DFT results

Q: What does r2SCAN + Landauer transport give for the Σ99 (7 7 10)[1-10] symmetric tilt grain boundary in bcc Mo (remark: this method missed its lab check; may not be converged)?
A: The specific resistance is 0.750 fΩ m², the mean electron reflection probability is 47.5 % and the Landauer conductance per area is 0.6331 ×10¹⁵ S/m².

Q: What does HSE06 on r2SCAN geometries give for a Ga atom (bonded to 4 O; 3.43 Å from the defect) at an O vacancy (charge +2; the missing O was bonded to 1 Ga and 2 Zn; nearest metals Zn at 2.1 Å, Zn at 3.1 Å, Zn at 3.3 Å, Zn at 3.4 Å and In at 3.4 Å) in low-density non-crystalline InGaZnO4 (mass density 5.24 g/cm³) (remark: such values missed their lab check; a learned potential made the glass; includes a lasting rearrangement of the glass)?
A: The quadrupole coupling C_Q of ⁷¹Ga is -8.4 MHz.

Q: What does a collision-limit estimate on PBE0-D3(BJ) give for the gas-phase reaction ZnCl(OEt) → Zn(OEt) + Cl (remark: not checked against measurements)?
A: The log10 of an upper bound on the high-pressure rate constant in s⁻¹ (200 °C) is -30.8, the log10 of an upper bound on the high-pressure rate constant in s⁻¹ (300 °C) is -22.5 and the log10 of an upper bound on the high-pressure rate constant in s⁻¹ (400 °C) is -16.6.

Task: estimate the r2SCAN with HSE06 band edges result for Ta replacing C in 3C-silicon carbide (space group F-43m, No. 216) (remark: a charge may not be stable).
Answer: zero phonon line (electron capture at charge +2) 1.31 eV, relaxation energy (electron capture at charge +2) 0.45 eV, mean phonon energy (electron capture at charge +2) 52 meV, lower bound on the Huang Rhys factor (electron capture at charge +2) 8.6, classical barrier to nonradiative capture (electron capture at charge +2) 0.42 eV and emission width at 300 K (electron capture at charge +2) 0.41 eV

Task: estimate the detailed balance with unit sticking on optB88-vdW//rev-vdW-DF2 result for SiCl2I2 adsorbed on Ni-terminated δ-Ni2Si(100) (axes b < a < c) (remark: the same calculation in rev-vdW-DF2 missed its lab check on binding energies; some starts fell apart, so it may be short-lived).
Answer: log10 of the desorption rate constant in s⁻¹ (200 °C) -0.2, log10 of the desorption rate constant in s⁻¹ (300 °C) 2.8 and log10 of the desorption rate constant in s⁻¹ (400 °C) 4.9

Task: estimate the optB88-vdW on rev-vdW-DF2 geometries result for an ordered monolayer of the thiol C6H6S (R-SH → RS* + ½ H2, R = phenyl) on pristine W(110) (grafting density 3.54 molecules/nm², 1 per simulation cell) (remark: not checked against measurements; noisy by about 0.05 eV).
Answer: work function of the uncoated surface 5.05 eV

Q: What does LAK on r2SCAN geometries give for an O atom (bonded to 1 In and 2 Ga; to 2 In and 2 Ga without the defect; 3.05 Å from the defect) at an O vacancy holding one H (charge +1; as H on metal; the missing O was bonded to 4 In; nearest metals In at 2.1 Å, In at 2.2 Å, In at 2.3 Å, Ga at 3.3 Å and In at 3.6 Å) in amorphous In-Ga oxide (In:Ga = 1:2) (remark: such values missed their lab check; a learned potential made the glass)?
A: The quadrupole coupling C_Q of ¹⁷O is 3.14 MHz.

Task: estimate the r²SCAN result for HfO2 in the polar orthorhombic Pca2_1 structure doped with Si at 3.12% of cation sites and containing uncompensated O vacancies at 1.56% of O sites (relaxed lattice parameters and positions (zero stress), one Hf31SiO63 SQS, no configurational averaging) (remark: not checked against measurements).
Answer: Hill bulk modulus 208 GPa and Hill shear modulus 108 GPa

Q: What does detailed balance with unit sticking on r2SCAN+rVV10//rev-vdW-DF2 give for Ir(hfac)(CO)2 adsorbed on Ir(111) (hfac: hexafluoroacetylacetonate) (remark: the same calculation in rev-vdW-DF2 missed its lab check on binding energies)?
A: The log10 of the desorption rate constant in s⁻¹ (200 °C) is -18.9, the log10 of the desorption rate constant in s⁻¹ (300 °C) is -12.2 and the log10 of the desorption rate constant in s⁻¹ (400 °C) is -7.5.

Task: estimate the LAK on r2SCAN geometries result for an O atom (bonded to 2 In, 1 Ga and 1 Zn; 3.72 Å from the defect) at interstitial H (charge -1; as a hydroxyl; nearest metals Zn at 2.4 Å, In at 2.6 Å, Zn at 2.6 Å, In at 2.7 Å and Zn at 2.9 Å) in amorphous 5:1:3 indium-gallium-zinc oxide (remark: such values missed their lab check; a learned potential made the glass; it may ionize in a larger cell; metals trap two of the electrons, and in HSE06 such forms are almost never as stable as charge +1; includes a lasting rearrangement of the glass).
Answer: quadrupole coupling C_Q of ¹⁷O -2.40 MHz

Task: estimate the PBEsol on r2SCAN geometries result for Ag_i in amorphous TaC (initial guess: largest voids, structure relaxed, mean across sites) (remark: not checked against measurements; a learned potential made the glass; the glass settled further at some sites).
Answer: solution energy (against bulk Ag) 0.59 eV

Q: What does harmonic transition-state theory on rev-vdW-DF2 give for the reaction Ru(chd)* + O* → Ru(cyclo[CH2CHCHCHCHCH])* + OH* on Ru(0001) (chd: 1,3-cyclohexadiene) (remark: this method missed its lab check on barriers)?
A: The log10 of the forward rate constant in s⁻¹ (200 °C, per site at unit coverages) is 0.5, the log10 of the forward rate constant in s⁻¹ (300 °C, per site at unit coverages) is 2.7, the log10 of the forward rate constant in s⁻¹ (400 °C, per site at unit coverages) is 4.3 and the log10 of the backward rate constant in s⁻¹ (300 °C, per site at unit coverages) is 4.9.

Task: estimate the RPA+rSE@PBEsol//r2SCAN+rVV10 result for clean anatase TiO2(101) with adsorbed H2S (molecular adsorption, coverage 0.86 nm⁻²) (remark: this method missed its lab check).
Answer: adsorption energy (negative if bound) -0.89 eV

Task: estimate the r2SCAN ΔSCF on r2SCAN+rVV10 geometries result for a surface N atom (bonded to 2 Si, and to C of the adsorbate; 0.2 Å below the adsorbate-free surface's top heavy atom) beside reacted acetic acid (split into C2H3O (on N and Si) and OH (on Si)) on bare β-Si3N4(0001) (coverage 0.67 per nm²) (remark: its lab check passed, but had no case like this; the surface is metastable, as it has a lower form; other products may be lower).
Answer: core-level N 1s binding energy (from the vacuum level of the adsorbate-free surface, calibrated to one measured line) 404.81 eV, core-level N 1s binding-energy shift (relative to the substrate's own line) 2.17 eV, initial-state part of the N 1s shift (relative to the substrate's own line) 1.93 eV and final-state (screening) part of the N 1s shift (relative to the substrate's own line) 0.24 eV

Task: estimate the transition-state theory on rev-vdW-DF2//r2SCAN+rVV10 result for the reaction O-H* + MoO2Cl2 → O-MoO2Cl* + HCl (first ligand exchange) on OH/H-terminated GaAs(110), with one OH per surface Ga and one H per surface As (1.35 nm² simulation cell) (remark: r2SCAN+rVV10 missed its lab check on barriers; the products lie above the transition state).
Answer: log10 of the rate of crossing the barrier in s⁻¹ (from the gas at 1 Torr, per free site, 300 °C) 3.8, log10 of the rate of crossing the barrier in s⁻¹ (from the gas at 1 Torr, per free site, 400 °C) 3.1, log10 of the rate constant of crossing the barrier in s⁻¹ (from the adsorbed state, 100 °C) 6.2, log10 of the rate constant of crossing the barrier in s⁻¹ (from the adsorbed state, 200 °C) 7.6, log10 of the rate constant of crossing the barrier in s⁻¹ (from the adsorbed state, 300 °C) 8.6 and log10 of the rate constant of crossing the barrier in s⁻¹ (from the adsorbed state, 400 °C) 9.3

Task: estimate the r2SCAN+rVV10 result for the etch step (*Si)2(*SiCl)Si• + C2F6(g) → (*Si)2(*SiCl)SiF + CF3(CF2)(g) (the dangling bond taking F from C2F6) on Si(100) 2×1 with both atoms of every dimer bearing one Cl (in-plane supercell area: 1.18 nm2).
Answer: length of the new Si-F bond in the product 1.60 Å

Q: What does r2SCAN+rVV10 give for an unsupported 5-cation-layer ZrO2 (100) slab cleaved from the tetragonal P42/nmc phase (indexed with a = 3.6 Å, b = 3.6 Å, c = 5.2 Å, no adsorbates) (remark: not checked against measurements)?
A: The surface stress along the cell's 5.20 Å edge (positive if tensile) is -0.22 N/m, the surface stress perpendicular to the cell's 5.20 Å edge (positive if tensile) is 6.49 N/m and the magnitude of the shear surface stress along the cell's 5.20 Å edge is 0.03 N/m.

Task: estimate the r2SCAN on r2SCAN+rVV10 geometries result for one H2O molecule in a-Si:H supercell of composition H12Si108 (hydrogen atomic fraction 10%) (min.-energy site, 1 cell, d(center–nearest atom) = 2.81 Å in pristine glass, min. contact d(H···Si) = 2.52 Å) (remark: not checked against measurements; a learned potential made the glass; for the intact gas, which may also react with the glass).
Answer: solution energy (from the free gas, negative if bound) 0.02 eV

Q: What does r2SCAN+rVV10 give for Pca2₁ Hf0.5Zr0.5O2 with 6.25% Y on cation sites, compensated by vacancies on 1.56% of O sites (biaxially strained (-3%) (001) film, one Hf15Zr15Y2O63 special quasi-random supercell, monodomain state, direction 1 the long axis and direction 3 the polar axis, with P measured from fluorite) (remark: not checked against measurements; functionals disagree widely)?
A: The piezoelectric constant e33 is -0.63 C/m².

Q: What does PBE0-D3(BJ)//ωB97X-D3(BJ) give for the gas-phase dissociation Ir(PH3) → Ir + PH3 (remark: not checked against measurements; includes a large, rough spin-orbit shift)?
A: The bond dissociation energy at 0 K is 2.10 eV.

Q: What does LAK on r2SCAN geometries give for a Ga atom (bonded to 4 O; to 5 O without the defect; 3.79 Å from the defect) at an O vacancy holding one H (charge +1; as H on metal; the missing O was bonded to 2 Ga and 1 Zn; nearest metals Ga at 2.0 Å, Ga at 2.0 Å, Zn at 2.9 Å, Ga at 3.2 Å and Ga at 3.3 Å) in amorphous 1:3:2 indium-gallium-zinc oxide (remark: such values missed their lab check; a learned potential made the glass)?
A: The quadrupole coupling C_Q of ⁷¹Ga is 25.2 MHz.

Task: estimate the scalar-relativistic Hartree-Fock result for an isolated neutral Zn–Sn atom pair (lowest-lying state found, central collision (b = 0), energy in the centre-of-mass frame) (remark: not checked against measurements).
Answer: distance of closest approach (at 1 eV) 2.184 Å, distance of closest approach (at 3 eV) 1.962 Å, distance of closest approach (at 10 eV) 1.669 Å, distance of closest approach (at 30 eV) 1.394 Å, distance of closest approach (at 100 eV) 1.116 Å and distance of closest approach (at 300 eV) 0.882 Å

Q: What does PBEsol ΔSCF on r2SCAN+rVV10 geometries give for a surface Si atom (bonded to O and 2 C, and to C of the adsorbate; 1.4 Å below the adsorbate-free surface's top heavy atom) beside reacted hexafluorobutadiene (turned into C5H3F6 (with CH3 from the slab, on Si)) on α-cristobalite SiO2(101) with 2.4 OSiMe3 and 2.4 OH per nm² (coverage 0.61 per nm²) (remark: its lab check passed, but had no case like this; one of several forms of this termination; other products may be lower)?
A: The core-level Si 2p3/2 binding energy (from the vacuum level of the adsorbate-free surface, calibrated to one measured line) is 106.07 eV and the core-level Si 2p3/2 binding-energy shift (relative to the substrate's own line) is -1.51 eV.

Q: What does a mean-field microkinetic model on rev-vdW-DF2 (worse than guessing on published processes) give for thermal ALD of Al3Ti on Al-terminated Al3Ti(110) from Ti(N(CH3)2)2Cl2, then Al(N(CH3)2)3, then H2 (doses: 10 Pa for 2 s then 100 Pa for 10 s then 100 Pa for 10 s, with 5 s purges) (remark: this model missed its lab check; growth from the precursor alone may be false; the model has no sink for the precursor's carbon, so any that stays limits growth; saturation is unsure, as dense layers rebuild the surface; no growth of Al3Ti, with solid TiC favoured; that may be false, as this functional puts deposition too far uphill; not yet steady)?
A: The net Al growth per cycle (200 °C) is 0.016 atoms/nm² and the net Ti growth per cycle (200 °C) is 0.0055 atoms/nm².

Q: What does PBEsol ΔSCF on r2SCAN+rVV10 geometries give for an O atom (bonded to 2 Si of the surface) of reacted N2O (split into N2 (on Ni) and O (on Si)) on bare (010) surface of NiSi (space group Pnma, b < a and b < c) (adsorbed at a surface density of 0.89 × 10¹⁴ per cm²) (remark: not checked against measurements; the thin slab distorts; the surface is metastable, as it has a lower form; other products may be lower)?
A: The core-level O 1s binding-energy shift (relative to O bonded to N in gaseous N2O, after adding the adsorbate-free surface's work function) is -6.50 eV.

Task: estimate the ωB97M-V/SMD//B3LYP-D4 with no outer waters result for the aqueous conversion of [TeCl(OH)3(H2O)2] (distorted octahedral, singlet) to [TeCl(OH)3(H2O)] (square pyramidal, singlet) (H₂O(l) used to balance the equation) (remark: not checked against measurements).
Answer: standard Gibbs energy change at 25 °C -9.8 kJ/mol

Q: What does r2SCAN-D4//PBE0-D3(BJ) give for the gas-phase reaction SiBr(CH3)3 → Si(CH2)(CH3)2 + HBr (remark: not checked against measurements)?
A: The reaction enthalpy at 298 K is 322.9 kJ/mol.

Task: estimate the ωB97M-V//ωB97X-D3(BJ) result for dissociative electron capture by gaseous IrCl(OH) to form the IrCl⁻ anion and neutral OH (remark: not checked against measurements; a ground state's spin is unsure).
Answer: thermochemical threshold energy at 0 K 2.02 eV

Q: What does ωB97X-D3(BJ) give for gaseous SnH2Cl⁻ (singlet, anion of: chlorodihydridotin)?
A: The Sn-H distance (center to ligand) is 1.788 Å, the Sn-Cl distance is 2.511 Å, the Cl-Sn-H angle is 94 degrees and the H-Sn-H angle is 92 degrees.

Task: estimate the r²SCAN result for the polar Pca2₁ phase of HfO2 with 12.5 cat.% Y and 12.5 cat.% Nb (0 GPa, one Hf24Y4Nb4O64 quasirandom supercell, spatially uniform +P to −P switching, cross-plane oxygen motion through Pbcm) (remark: the same calculation in r2SCAN+rVV10 missed its lab check; real films switch at far lower fields).
Answer: intrinsic coercive field from the path's steepest slope (forward) 16.9 MV/cm and intrinsic coercive field from the path's steepest slope (backward) 17.2 MV/cm

Task: estimate the B3LYP-D4/C-PCM result for the second transition state in the aqueous cleavage of the Si-Ge bond of Si(OSiH3)2(GeH3)-GeH3 (a cluster model of SiGe under its native oxide) by HF (3 further explicit waters, etchant at 1 mol/L, associative path; at this point: Si-Ge breaks).
Answer: Si-Ge distance (bond to the leaving group) 2.730 Å and magnitude of the imaginary frequency 69 cm-1

Task: estimate the HSE06 on r2SCAN+rVV10 geometries result for a free-standing (001) slab of polar orthorhombic (Pca21) Hf0.5Zr0.5O2 with 8 cation layers (polar c axis, alternating Hf and Zr planes, 2 O per 26 Å² cell on each surface replaced by 2 F apiece, surfaces labeled by the as-cut polarization) (remark: not checked against measurements).
Answer: energy of the crystal that it was cut from relative to the bulk monoclinic (P21/c) phase 67.1 meV per cation